## GaAlSSe2 in Cc, monoclinic, neutral Vac_Al defect, 30-atom supercell
PBEsol results
computed HOMO-LUMO energy gap ΔEHL: 0.138 eV

## LaRhSiN in P4/nmm, tetragonal, neutral La_Rh defect, 32-atom simulation cell, with respect to the elemental phases
PBEsol results
E_form: 5.40 eV

## LaCuNiGe2 in I-4m2, (100) surface, 8.3 Å film
SG4 results
remark: doubtful: it includes the strain energy of another functional's geometry
surface formation energy: 1.54 J m⁻²

## CaRhSiN in P4/nmm, tetragonal
r²SCAN results
lattice parameter a: 3.888 Å
unit-cell edge length c: 8.271 Å
ρ_calc: 4.915 g/cm3
⟨dNN⟩: 2.005 Å
shortest interatomic distance: 1.678 Å

## Ir2CoZn in P4mm, tetragonal
PBEsol results
elastic stiffness coefficient c12: 111.0 GPa
elastic stiffness coefficient c13: 193.3 GPa
elastic stiffness coefficient c33: 273.8 GPa
elastic stiffness coefficient c44: 151.5 GPa
largest on-site spin moment: 1.069 μB
νH: 0.279

## Sc3O in R-3c
PBEsol results
remark: without LO-TO splitting
highest Γ-point phonon frequency: 370 cm^-1

## (001) YFe4Sn6 surface in I-42m, tetragonal, 4.7 Å thick
BEEF-vdW results
remark: doubtful: it includes the strain energy of another functional's geometry
surface formation energy: 0.84 J m⁻²

## In4GaBAs6 in P1, triclinic, neutral Ga_In defect (site 1 of 4), 36-atom supercell
LDA results
remark: doubtful: the k-points may have missed a band edge, or a crossing of bands
computed HOMO-LUMO energy gap ΔEHL: 0.095 eV

## MgMnVP2O8F2 in P-1, triclinic, neutral Va_O defect (site 3 of 4), 30-atom supercell
CAM-B3LYP results
remark: doubtful
computed largest eigenvalue gap in the neighborhood of the Fermi level: 3.013 eV

## SnGeSi2O8 in P-4, tetragonal, neutral Sn_Si defect, 24-atom supercell
HSE06 results
mean radial shift ⟨Δr⟩ of the defect's first neighbours (negative if inward): 0.303 Å
largest displacement of a host atom: 0.324 Å

## Mg4Y5Zn in P4/mmm, tetragonal
TM results
electronic density of states near the Fermi level (within about 0.4 eV): 1.006 states/eV per atom

## double perovskite Sr2AlTaO6 in Fm-3m, In substituting for Sr, 1 in 8
r²SCAN+D3(BJ)-ATM results
computed largest eigenvalue gap in the neighborhood of the Fermi level: 2.123 eV
computed HOMO-LUMO energy gap ΔEHL: 0.475 eV

## La3CePt16In4 in P-43m, cubic
HSE06 results
computed E_gap: 0.00 eV

## YRhAl5 in P4/mmm, tetragonal, Cd_Al defect (12-fold site), Cd doping level: 10%
r²SCAN results
lattice parameter a: 4.307 Å
unit-cell edge length c: 6.904 Å
mean dopant-site bond length (CN = 12): 3.044 Å
relative variation of the volume per atom: 1.866 %

## Ti3AlC in Pm-3m, Sc substituting for Ti, 1 in 24
AM05 results
remark: doubtful: it includes the strain energy of another functional's geometry
energy of substitution: 0.32 eV

## rock-salt MnN, Nb_Mn defect, 1-in-16 replacement
PBEsol results
remark: not the ground state
electronic density of states near the Fermi level (within about 0.4 eV): 0.618 states/eV per atom
spin polarization near the Fermi level: -19.54 %
net spin magnetic moment per cell: 39.74 μB
largest on-site spin moment: 2.469 μB

## (100) CaAg2GeS4 surface in I222, orthorhombic, 6.8 Å thick
HSE06 results
computed lowest direct bandgap: 2.293 eV

## MgHgI2 in R-3m, rhombohedral
optPBE-vdW results
harmonic average of the effective mass of holes over crystal directions: 1.458 m_e

## (0001) AgCu2 surface in P3112, trigonal, 13.0 Å thick
MACE-MPA-0 (machine-learned potential) results
surface formation energy: 0.90 J m⁻²

## Hf5TiMo2N8 in P2/m, monoclinic
PET-OMat-S (machine-learned potential) results
remark: doubtful: the cell and its end members may not have kept one structure
mixing energy relative to Ti3MoN4 and Hf3MoN4 in the R-3m structure: 1.691 meV/atom

## chalcopyrite ZnSnAs2, Pb_Zn defect, 1-in-8 replacement
r²SCAN results
remark: doubtful
energy of substitution: 2.02 eV

## MgZr2Mo in P4/mmm, tetragonal
HSE06 results
electronic density of states near the Fermi level (within about 0.4 eV): 0.728 states/eV per atom

## Ti2Sn3S6Se4 in P3m1, trigonal, neutral Se_S defect (site 4 of 6), 45-atom simulation cell, with respect to the elemental phases
LDA results
remark: doubtful: it includes the strain energy of another functional's geometry
E_form: 0.29 eV

## In7PAsSb5 in P1, triclinic, neutral Vac_In defect (site 2 of 7), 28-atom simulation cell, with respect to the elemental phases
LDA results
remark: doubtful: it includes the strain energy of another functional's geometry
E_form: 2.74 eV

## Mg4Sn3Ge3O16 in P3m1
PBEsol results
computed largest eigenvalue gap in the neighborhood of the Fermi level: 2.297 eV
computed HOMO-LUMO energy gap ΔEHL: 2.297 eV

## (010) Pb4SnS5 surface in C2/m, monoclinic, 6.2 Å thick
r²SCAN results
⟨dNN⟩: 2.722 Å
film thickness (nucleus to nucleus): 4.060 Å
shortest interatomic distance: 2.515 Å

## Ca2VIr3 in P63/mmc, hexagonal
AM05 results
electronic density of states near the Fermi level (within about 0.4 eV): 0.733 states/eV per atom

## InBiTe2 in R-3m, rhombohedral
PBEsol results
remark: without LO-TO splitting
highest Γ-point phonon frequency: 105 cm^-1

## (100) MgIrGe surface in P4/nmm, tetragonal, 12.2 Å thick
LDA results
remark: doubtful: it includes the strain energy of another functional's geometry
surface formation energy: 1.59 J m⁻²

## Fe2Al3Si in Fd-3m, cubic
MS-B86bl results
remark: doubtful: it includes the strain energy of another functional's geometry
ΔEf: -0.34 eV per atom

## Mo4Se7S in R3m, rhombohedral, two-dimensional (2D) nanosheet, 1L nanosheet
rev-vdW-DF2 results
remark: doubtful
ionization energy: 5.61 eV

## (100) Nb2Pd surface in Fmmm, orthorhombic, 5.4 Å thick
r²SCAN results
⟨dNN⟩: 2.722 Å
film thickness (nucleus to nucleus): 3.676 Å
shortest interatomic distance: 2.703 Å